First-principles data

intermetallic FeRh2Pt5 (Fmmm, No. 69) was studied in r2SCAN, where its Rh-site field-gradient asymmetry parameter equals 0.22.
Holes in calcium hexaluminate (CaAl12O19) (P63/mmc, No. 194) was studied in HSE06 + spin-orbit coupling, where its largest ratio of power factor to scattering time at 300 K equals 4.7 ×10¹⁰ W/(m K² s), its largest ratio of power factor to scattering time at 600 K equals 7.0 ×10¹⁰ W/(m K² s) and its largest ratio of power factor to scattering time at 900 K equals 7.6 ×10¹⁰ W/(m K² s).
Within r2SCAN + spin-orbit coupling, EuHIO (C2/m, No. 12) is found to have a MAE per unit volume of 0.050 MJ/m³ and a magnetocrystalline anisotropy (MCA) of 0.029 meV per magnetic atom.
Within r2SCAN with HSE06 band edges, Nb at the Zr position in cubic zirconium oxide sulfide is found to have a (0/+) defect level above the top of the valence band of 2.32 eV and a (0/+) defect level below the bottom of the conduction band of 1.22 eV.